Q: What does PBE give for a neutral Mg vacancy (site 1 of 2) in ordered Mg$_{0.75}$Zn$_{0.25}$O (Cmmm) (32-atom cell)?
A: The M$_{tot}$ per cell is 2 Bohr magnetons and the maximum local spin moment is 0.241 Bohr magnetons.

Q: What does PBE0@PBE give for Br6Cs2KRb3 (Cmmm, no. 65)?
A: The theoretical electronic band gap is 5.9 eV.

Q: What does WC give for the (11-20) surface of RbO3Br (R3m) (12.3 Å film)?
A: The E$_{vac}$ − E$_{CBM}$ is 2.5 eV.

Task: estimate the LDA result for Ta$_2$Te (P4/nmm).
Answer: DOS within ~0.2 eV of E$_F$ 0.693 states/eV per atom

Task: estimate the LDA result for the gamma-titanium aluminide (1 1 0) surface (P4/mmm) (14.0 Å film) (remark: doubtful: it includes the strain energy of another functional's geometry).
Answer: surface energy σ 1.9 J/m^2

Task: estimate the PBE result for the inverse Heusler Mn$_2$RuSi (1 1 0) surface (4.0 Å film).
Answer: DOS within ~0.2 eV of E$_F$ 1.092 states/eV per atom, spin polarization near E$_F$ -30.44 % and maximum local spin moment 3.500 Bohr magnetons

Q: What does PBE give for a neutral S vacancy in CSZn$_3$ (R32) (30-atom cell)?
A: The mean radial shift ⟨Δr⟩ of the defect's first neighbours (negative if inward) is -0.293 angstrom and the maximum host-atom displacement is 0.328 angstrom.

Task: estimate the PBEsol result for a neutral As-on-Tl antisite in Sr2TlAsI2 (P-6m2) (under +0.75% of biaxial strain in the (0001) plane (on the ordered crystal's own axes), 24-atom cell, from the pure elements) (remark: doubtful: it includes the strain energy of another functional's geometry).
Answer: energy of formation 2.7 eV

Q: What does SCAN give for Li4WO4 (I4/m)?
A: The theoretical electronic band gap is 0.0 eV.

Task: estimate the PBEsol result for AlLiNi$_4$Se$_8$ (I-4m2).
Answer: unit-cell edge length a 7.160 angstrom and c lattice constant 10.13 angstrom

Task: estimate the PBEsol result for YScIn2N4 (R-3m).
Answer: bulk modulus K 184 GPa

Q: What does PET-OMat-S+D3(BJ) (machine-learned potential) give for Bi substituting for Sn in SnGe2O6 (C2/c) (1 in 4)?
A: The ΔE$_{sub}$ is 2.3 eV.

Q: What does PET-OMat-S (machine-learned potential) give for a neutral N vacancy (next to 3 Al and 1 Ga) in ordered Ga$_{0.5}$Al$_{0.5}$N (P3m1) (36-atom cell, from the pure elements)?
A: The energy of formation is 4.1 eV.

Q: What does LDA+U give for CrVO4-type O$_4$PV (Cmcm) (remark: not the ground state)?
A: The magnetization M is 0.3 Bohr magnetons per atom.

Task: estimate the r2SCAN result for AlN$_5$Sc$_3$Y (Cm).
Answer: unit-cell edge length a 10.59 angstrom, unit-cell parameter b 3.197 angstrom and c lattice constant 7.840 angstrom

Task: estimate the LDA result for the orthorhombic cobalt monophosphide (1 0 0) surface (12.5 Å film).
Answer: work function 5.3 eV

Task: estimate the PBE result for Sn replacing Sb in K$_3$SbSe$_4$ (potassium tetraselenoantimonate) (R3c) (1 in 4) (remark: doubtful: the moment doesn't fit the electron count, so bands are partly filled on this k-mesh).
Answer: M$_{tot}$ per cell 0.783 Bohr magnetons and maximum local spin moment 0.088 Bohr magnetons

Task: estimate the PBE result for the FHfN (1 0 0) surface (Pmn2$_1$) (8.3 Å film).
Answer: E$_{vac}$ − E$_{CBM}$ 2.4 eV

Task: estimate the PET-MAD-S 1.6 (machine-learned potential) result for the ordered Hf$_{0.8}$Ti$_{0.2}$N (1 1 0) surface (I4/mmm) (6.7 Å film).
Answer: surface energy σ 1.4 J/m^2

Q: What does SCAN give for GeHf$_2$O$_8$Ti (P2) (remark: doubtful: it includes the strain energy of another functional's geometry)?
A: The E$_{mix}$ (ref. HfTiO$_4$ and HfGeO$_4$, both P2/c) is -3.693 meV atom⁻¹.

Q: What does PBE give for a neutral Cd antisite on the As site (4-fold site) in ordered Ba$_{0.5}$Sr$_{0.5}$Cd$_2$As$_2$ (P-3m1) (30-atom cell) (remark: doubtful: the moment doesn't fit the electron count, so bands are partly filled on this k-mesh)?
A: The M$_{tot}$ per cell is 1.221 Bohr magnetons and the maximum local spin moment is 0.094 Bohr magnetons.

Measurements on unstrained SiC (4H, P63mc) find a band gap of 3.26 eV (below 5 K).
Q: What does GFN1-xTB (tight binding) give for SiC (silicon carbide) (P6$_3$mc) (under +4.5% of biaxial strain in the (0001) plane)?
A: The theoretical width of the largest electronic gap close to E$_F$ is 2.412 eV and the theoretical energy of the lowest unoccupied state relative to the highest occupied state is 2.412 eV.

Q: What does LDA give for a neutral interstitial O atom in KFeF$_3$ (potassium iron(II) fluoride) (I4/mcm) (30-atom cell)?
A: The DOS within ~0.4 eV of E$_F$ is 0.559 states/eV per atom, the spin polarization near E$_F$ is -98.33 %, the M$_{tot}$ per cell is 26 Bohr magnetons and the maximum local spin moment is 3.889 Bohr magnetons.

Q: What does LDA give for the AgAu$_3$Pd$_2$ (1 0 0) surface (C2/m) (4.6 Å film) (remark: doubtful: it includes the strain energy of another functional's geometry)?
A: The surface energy σ is 1.6 J/m^2.